Computed values

CoMnSi2 (120) surface in P2_1, No. 4 / r2SCAN meta-GGA / surface energy 1.87 J/m2
CdHf3B4 (0001) surface in P-6m2, No. 187 / r2SCAN meta-GGA / surface energy 1.51 J/m2
Th2COTe (001) surface in I-4m2, No. 119 / r2SCAN meta-GGA / surface energy 0.69 J/m2
Al4Nb2Y (101) surface in I4/mmm, No. 139 / r2SCAN meta-GGA / surface energy 1.85 J/m2
Th2COSe (11-20) surface in P3m1, No. 156 / r2SCAN meta-GGA / surface energy 1.21 J/m2
Al2Ag2Te3S (001) surface in C2, No. 5 / r²SCAN+rVV10 / surface energy 0.48 J/m2
AlFe4GeO8 (100) surface in P2_13, No. 198 / r2SCAN meta-GGA / surface energy 1.06 J/m2
Zr5C4Sb (100) surface in Pmma, No. 51 / r2SCAN meta-GGA / surface energy 0.02 J/m2
Zn2SiO4 (110) surface in Imma, No. 74 / r2SCAN meta-GGA / surface energy 0.91 J/m2
ZnGeSb2 (110) surface in Pna2_1, No. 33 / r²SCAN+rVV10 (remark: perhaps lowered by a distortion) / surface energy 0.63 J/m2
GaGe2As in I-42d, (001) surface / r²SCAN+rVV10 / surface energy 0.98 J/m2
Ir3B (01-18) surface in R-3c, No. 167 / r2SCAN meta-GGA / surface energy 2.17 J/m2
VSCl in C2/m, (100) surface / r²SCAN+rVV10 / surface energy 0.14 J/m2
Ir2FeMn3 (116) surface in Imma, No. 74 / r2SCAN meta-GGA / surface energy 2.12 J/m2
Cd5CuPd6 (123) surface in Immm, No. 71 / r2SCAN meta-GGA / surface energy 1.14 J/m2
Fe2Mn (061) surface in Cmcm, No. 63 / r2SCAN meta-GGA (remark: perhaps lowered by a distortion) / surface energy 1.86 J/m2